Computed values

[HSE06 ΔSCF on r²SCAN+rVV10 geometries] SH- and H-passivated Ge(100)-2×1 (one of each per dimer, SH lining one side of the row and H the other), Cl atom (in ClMoO2; bonded to Mo) of the adsorbed product of the step S-H* + MoO2Cl2 → S-MoO2Cl* + HCl, coverage 0.78 per nm² (remark: its lab check passed, but had no case like this; the product may have lower forms; less sure, as electrons probably drifted into a level that the hole pulls down): Cl 2p3/2 core-level binding energy (CLBE, from the surface's pre-adsorption vacuum level, aligned to one measured peak) = 204.26 eV
[r²SCAN ΔSCF on r²SCAN+rVV10 geometries] O(2×1)/W(110) with threefold-hollow adsorption at θ_O = 0.5, Cl atom (bonded to 3 W of the surface) of reacted HfCl4 (split into Cl3Hf (on O and W) and Cl (on W)), coverage 0.88 per nm² (remark: its lab check passed, but had no case like this; other products may be lower): EB(Cl 2p3/2) (EF = 0, calibrated to one experimental line) = 199.26 eV
[PBEsol ΔSCF on r²SCAN+rVV10 geometries] bare Pd(111), Cl atom (in Cl4W; bonded to W, and to Pd of the surface; one of 3 alike) of the adsorbed product of the step WCl5 → WCl4* + Cl*, coverage 0.95 per nm² (remark: its lab check passed, but had no case like this; the product may have lower forms): EB(Cl 2p3/2) (EF = 0, calibrated to one experimental line) = 198.26 eV
[PBEsol ΔSCF on r²SCAN+rVV10 geometries] bare diamond(100) with an (2×1) reconstruction of symmetric dimers, Cl atom (in C2H6ClSi; bonded to Si) of reacted SiMe3Cl (split into C2H6ClSi (on C) and CH3 (on C)), coverage 0.99 per nm² (remark: its lab check passed, but had no case like this; other products may be lower): Cl 2p3/2 core-level binding energy (CLBE, from the surface's pre-adsorption vacuum level, aligned to one measured peak) = 204.79 eV
[RPBE ΔSCF on r²SCAN+rVV10 geometries] Al(111) (clean surface), Cl atom (bonded to Si; one of 4 alike) of intact adsorbed Si2Cl6, coverage 0.91 per nm² (remark: its lab check passed, but had no case like this; partly dissociated, with a bond stretched by over 18%; at best metastable, as a reacted form is lower; a charge-transfer final state, so the main line may lie higher): EB(Cl 2p3/2) (EF = 0, calibrated to one experimental line) = 199.90 eV
[r²SCAN ΔSCF on r²SCAN+rVV10 geometries] F-covered Si(100)-p(2×1) with all dimers doubly occupied (one F per dimer Si), Cl atom (bonded to Al; Cl-Al 2.07 Å) of intact adsorbed AlCl3, coverage 0.85 per nm² (remark: its lab check passed, but had no case like this; at best metastable, as a reacted form is lower): Cl 2p3/2 core-level binding energy (CLBE, from the surface's pre-adsorption vacuum level, aligned to one measured peak) = 205.16 eV
[r²SCAN ΔSCF on r²SCAN+rVV10 geometries] am-SiO2 with a surface F concentration of 4.1 at./nm², Cl atom (bonded to Al; one of 3 alike) of intact adsorbed AlCl3, coverage 0.69 per nm² (remark: its lab check passed, but had no case like this; one small patch, and a learned potential made the glass; the surface is metastable, as it has a lower form): Cl 2p3/2 core-level binding energy (CLBE, from the surface's pre-adsorption vacuum level, aligned to one measured peak) = 204.77 eV
[r²SCAN ΔSCF on r²SCAN+rVV10 geometries] F-terminated m-HfO2(-111) (18.3 F nm⁻²), Cl atom (bonded to Al, and to Hf of the surface) of intact adsorbed AlMe2Cl, coverage 0.76 per nm² (remark: its lab check passed, but had no case like this; the surface is metastable, as it has a lower form; a bond of the surface opens): Cl 2p3/2 core-level binding energy (CLBE, from the surface's pre-adsorption vacuum level, aligned to one measured peak) = 205.27 eV
[PBEsol ΔSCF on r²SCAN+rVV10 geometries] clean Cu2O(111) slab, Cl atom (in CH3AlCl; bonded to Al, and to Cu of the surface) of reacted AlMe2Cl (split into CH3AlCl (on Cu and O) and CH3O (with O from the slab, with no bond to the surface)), coverage 0.81 per nm² (remark: its lab check passed, but had no case like this; another termination may be more stable; the surface is metastable, as it has a lower form; other products may be lower): Cl 2p3/2 core-level binding energy (CLBE, from the surface's pre-adsorption vacuum level, aligned to one measured peak) = 204.83 eV
[HSE06 ΔSCF on r²SCAN+rVV10 geometries] Si0.5Ge0.5(100)-(2×1), with one Cl on each dimer atom, surface Cl atom (bonded to Ge, and to Ga of the adsorbate; 0.1 Å above the adsorbate-free surface's top heavy atom) beside reacted GaEt3 (split into C4H10ClGa (with Cl from the slab, on Cl) and C2H5 (on Ge)), coverage 0.82 per nm² (remark: its lab check passed, but had no case like this; one random arrangement of the alloy; other products may be lower): Cl 2p3/2 core-level binding energy (CLBE, from the surface's pre-adsorption vacuum level, aligned to one measured peak) = 204.81 eV